DFT results

| Compound | Space group | Functional | G_Hill [GPa] | Hill Young's modulus EH [GPa] | C11 [GPa] | C12 [GPa] | C13 [GPa] | C33 [GPa] |
|---|---|---|---|---|---|---|---|---|
| ZrTi₂Fe₃ intermetallic | #123 | EAM (force field) | 54.37 | 144.4 | 180.1 | 123.3 | 122.5 | 163.5 |